Simulation summary

At the LDA level, In [Fm-3m] shows a DOS near EF (about ±0.2 eV) of 0.423 states/eV per atom and an average Fermi velocity of 15.10 10⁵ m/s.
At the r2SCAN level, the TaNbAsP(010) surface [Imm2, #44] (film thickness 5.1 Å) (remark: doubtful: it includes the strain energy of another functional's geometry) shows a specific surface energy of 2.68 J/m^2.